Calculated properties

formula  theory  remark  log10 of the forward rate constant in s⁻¹ (200 °C, per site at unit coverages)  log10 of the forward rate constant in s⁻¹ (300 °C, per site at unit coverages)  log10 of the forward rate constant in s⁻¹ (400 °C, per site at unit coverages)  log10 of the backward rate constant in s⁻¹ (300 °C, per site at unit coverages)
reaction Rh(MeCp)* + O* → Rh* + cyclo[C(CH3)(O)CHCHCHCH]* on Rh(211)  harmonic transition-state theory on RPBE//rev-vdW-DF2  the saddle is only one stage's, and another may be higher; a much lower path may exist; DFT didn't follow the whole path  -11.0  -6.8  -3.9  5.2